Simulation summary

We ran B2GP-PLYP-D3(BJ)//ωB97X-D3(BJ) on gaseous HOF (name: hypofluorous acid) (remark: not checked against measurements) and found that its ionization energy without geometry relaxation is 13.03 eV, its adiabatic ionization energy is 12.63 eV, its EA_ad (anion is a loosely bound fragment complex) is 2.94 eV and its anion VDE (anion is a weakly bound complex of fragments) is 5.02 eV. We ran CCSD(T)//ωB97X-D3(BJ) on gaseous SnF2Cl2 (name: dichlorodifluorotin) (remark: not checked against measurements) and found that its ionization energy without geometry relaxation is 12.79 eV, its adiabatic ionization energy is 12.06 eV, its vertical first electron affinity is 1.25 eV, its adiabatic electron affinity E_ea is 2.44 eV and its vertical detachment energy of the anion is 3.80 eV. We ran ωB97M-V//ωB97X-D3(BJ) on gaseous MoBr2(CO) (name: dibromo(carbonyl)molybdenum) (remark: not checked against measurements) and found that its ionization energy without geometry relaxation is 8.57 eV, its adiabatic ionization energy is 8.12 eV, its vertical first electron affinity is 2.21 eV, its adiabatic electron affinity E_ea is 2.48 eV and its vertical detachment energy of the anion is 2.80 eV. We ran ωB97M-V//ωB97X-D3(BJ) on gaseous CF2ClCF2Cl (name: 1,2-dichlorotetrafluoroethane) and found that its ionization energy without geometry relaxation is 12.36 eV. When gaseous NiPr (name: isopropylnitrene) is calculated with PBE0-D3(BJ)//ωB97X-D3(BJ) (remark: not checked against measurements), the ionization energy without geometry relaxation is 10.26 eV, the adiabatic IE with rearrangement upon ionization is 6.35 eV, the vertical first electron affinity is 0.04 eV and the vertical detachment energy of the anion is 0.26 eV. When gaseous GaMe(AsH3) (name: (arsine)(methyl)gallium) is calculated with r2SCAN-D4//ωB97X-D3(BJ) (remark: not checked against measurements), the ionization energy without geometry relaxation is 7.33 eV and the adiabatic ionization energy is 6.87 eV. We ran ωB97M-V//ωB97X-D3(BJ) on gaseous GaH2Et (name: ethyldihydridogallium) and found that its ionization energy without geometry relaxation is 9.78 eV. We ran PBE0-D3(BJ)//ωB97X-D3(BJ) on gaseous SeMeCl (name: chloro(methyl)selenium) (remark: not checked against measurements) and found that its ionization energy without geometry relaxation is 8.77 eV, its adiabatic ionization energy is 8.67 eV, its adiabatic electron affinity E_ea is 1.44 eV and its vertical detachment energy of the anion is 2.85 eV. We ran CCSD(T)//ωB97X-D3(BJ) on gaseous WOBr4 (name: tetrabromooxotungsten) (remark: not checked against measurements) and found that its ionization energy without geometry relaxation is 9.88 eV, its adiabatic IE with rearrangement upon ionization is 9.38 eV, its vertical first electron affinity is 3.64 eV, its adiabatic electron affinity E_ea is 3.87 eV and its vertical detachment energy of the anion is 3.93 eV. We ran ωB97M-V//ωB97X-D3(BJ) on gaseous YCl2I (name: dichloroiodoyttrium) (remark: not checked against measurements) and found that its ionization energy without geometry relaxation is 9.87 eV, its adiabatic ionization energy is 9.47 eV and its adiabatic electron affinity E_ea is 1.58 eV. We ran CCSD(T)//ωB97X-D3(BJ) on gaseous PtOF2 (name: difluorooxoplatinum) (remark: not checked against measurements) and found that its ionization energy without geometry relaxation is 11.66 eV, its adiabatic ionization energy is 10.84 eV, its vertical first electron affinity is 3.33 eV, its adiabatic electron affinity E_ea is 3.95 eV and its vertical detachment energy of the anion is 4.25 eV. We ran CCSD(T)//ωB97X-D3(BJ) on gaseous SiBr2I2 (name: dibromodiiodosilane) and found that its ionization energy without geometry relaxation is 9.62 eV. When gaseous YCl2(NEtMe) (name: dichloro(ethylmethylamido)yttrium) is calculated with B2GP-PLYP-D3(BJ)//ωB97X-D3(BJ) (remark: not checked against measurements), the ionization energy without geometry relaxation is 8.49 eV, the adiabatic IE with rearrangement upon ionization is 7.72 eV, the vertical first electron affinity is 0.86 eV, the adiabatic electron affinity E_ea is 1.00 eV and the vertical detachment energy of the anion is 1.19 eV. When gaseous ZrCp2Cl2 (name: dichlorobis(cyclopentadienyl)zirconium) is calculated with ωB97M-V//ωB97X-D3(BJ) (remark: not checked against measurements), the ionization energy without geometry relaxation is 8.77 eV, the adiabatic ionization energy is 8.46 eV, the vertical first electron affinity is 0.49 eV, the adiabatic electron affinity E_ea is 0.97 eV and the vertical detachment energy of the anion is 1.19 eV. When gaseous TeHCl (name: chlorohydridotellurium) is calculated with r2SCAN-D4//ωB97X-D3(BJ) (remark: not checked against measurements), the ionization energy without geometry relaxation is 8.82 eV, the adiabatic ionization energy is 8.79 eV, the vertical first electron affinity is 0.77 eV and the vertical detachment energy of the anion is 2.74 eV. When gaseous ReO3H (name: hydridotrioxorhenium) is calculated with r2SCAN-D4//ωB97X-D3(BJ) (remark: not checked against measurements), the ionization energy without geometry relaxation is 12.15 eV, the adiabatic IE with rearrangement upon ionization is 9.89 eV, the vertical first electron affinity is 1.24 eV, the adiabatic electron affinity E_ea is 1.59 eV and the vertical detachment energy of the anion is 1.96 eV. We ran CCSD(T)//ωB97X-D3(BJ) on gaseous SeH(OEt) (name: ethoxohydridoselenium) (remark: not checked against measurements) and found that its ionization energy without geometry relaxation is 9.14 eV, its adiabatic electron affinity E_ea is 0.51 eV and its vertical detachment energy of the anion is 2.09 eV. We ran r2SCAN-D4//ωB97X-D3(BJ) on gaseous Ga(OiPr) (name: isopropoxogallium) (remark: not checked against measurements) and found that its ionization energy without geometry relaxation is 8.81 eV and its adiabatic ionization energy is 8.61 eV. We ran B2GP-PLYP-D3(BJ)//ωB97X-D3(BJ) on gaseous MoClBr3 (name: tribromochloromolybdenum) (remark: not checked against measurements) and found that its ionization energy without geometry relaxation is 8.23 eV, its adiabatic ionization energy is 8.21 eV, its vertical first electron affinity is 1.97 eV, its adiabatic electron affinity E_ea is 2.67 eV and its vertical detachment energy of the anion is 3.27 eV. We ran B2GP-PLYP-D3(BJ)//ωB97X-D3(BJ) on gaseous SbO(OH) (name: hydroxooxoantimony) (remark: not checked against measurements) and found that its ionization energy without geometry relaxation is 10.28 eV, its adiabatic ionization energy is 9.90 eV, its vertical first electron affinity is 0.98 eV, its adiabatic electron affinity E_ea is 1.24 eV and its vertical detachment energy of the anion is 1.29 eV. We ran ωB97M-V//ωB97X-D3(BJ) on gaseous SbCl2(OMe) (name: dichloro(methoxo)antimony) (remark: not checked against measurements) and found that its ionization energy without geometry relaxation is 10.57 eV, its adiabatic ionization energy is 9.83 eV, its adiabatic electron affinity E_ea is 1.48 eV and its vertical detachment energy of the anion is 3.30 eV. When gaseous BMeF2 (name: difluoro(methyl)borane) is calculated with CCSD(T)//ωB97X-D3(BJ), the ionization energy without geometry relaxation is 13.29 eV. When gaseous Ir(Me-amd)2 (name: bis(N,N'-dimethylacetamidinato)iridium) is calculated with PBE0-D3(BJ)//ωB97X-D3(BJ) (remark: not checked against measurements), the ionization energy without geometry relaxation is 6.01 eV. When gaseous Mo(CO)(PF3) (name: carbonyl(trifluorophosphine)molybdenum) is calculated with ωB97M-V//ωB97X-D3(BJ) (remark: not checked against measurements; a ground state's spin is unsure), the ionization energy without geometry relaxation is 7.44 eV, the adiabatic ionization energy is 6.67 eV and the adiabatic electron affinity E_ea is 1.37 eV.